* a-InGaZnO4 at a low density of 5.53 g/cm³, O atom (bonded to 2 In and 1 Ga at 1.83 to 2.13 Å) (the higher in coupling of 2 such), no defects, quench #6: HSE06 on r2SCAN geometries (remark: such values missed their lab check; a learned potential made the glass) ¹⁷O C_Q 5.26 MHz